At the MACE-MPA-0+D3(BJ) (machine-learned potential) level, La4Se3S3 (Pmc21) shows a transverse speed of sound in a polycrystal of 2.351 km/s and an elastic Debye temperature of 264.4 K.
According to HSE06, Cs3TaS2Se2 (#42) ((001) in-plane biaxial strain of -2%) has a calculated smallest direct gap of 3.434 eV, an energy relative to the unstrained cell of 3.438 meV/atom and a mean in-plane stress, positive in tension of -0.717 GPa.